Simulation summary

Q: What does r2SCAN+rVV10 give for an isolated slab with 5 metal-atom layers built from bulk ferroelectric Pca21 ZrO2 in the (111) orientation (1×2 slab, polar c axis, 3 added F⁻ at the positive face and as many F on O sites at the negative face per 92 Å² cell) (remark: not checked against measurements)?
A: The polar displacement at the film centre normalised to bulk, projected on the bulk polarisation direction is 127 %, the magnitude of the in-plane cation–anion polar displacement at the film center is 0.280 Å and the polar displacement Δz (cation minus anion) in the central layers of the slab, toward the positive surface is 0.242 Å.

Q: What does r2SCAN+rVV10 give for an isolated slab with 4 metal-atom layers built from bulk ferroelectric Pca21 HfO2 in the (011) orientation (without surface passivation, polar axis along [001]) (remark: not checked against measurements; it may have no barrier to the lower form; only metastable)?
A: The polar displacement at the film centre normalised to bulk, projected on the bulk polarisation direction is 44 %, the magnitude of the in-plane cation–anion polar displacement at the film center is 0.214 Å and the polar displacement Δz (cation minus anion) in the central layers of the slab, toward the positive surface is 0.017 Å.

Task: estimate the r2SCAN+rVV10 result for an isolated slab with 8 metal-atom layers built from bulk ferroelectric Pca21 Hf0.5Zr0.5O2 in the (111) orientation ([001] polar axis, Hf and Zr on alternating atomic planes, adsorption of 4 H2O per face plus transfer of 1 H⁺ from the positive to the negative face in each 45 Å² cell) (remark: not checked against measurements).
Answer: polar displacement at the film centre normalised to bulk, projected on the bulk polarisation direction 105 %, magnitude of the in-plane cation–anion polar displacement at the film center 0.244 Å and polar displacement Δz (cation minus anion) in the central layers of the slab, toward the positive surface 0.178 Å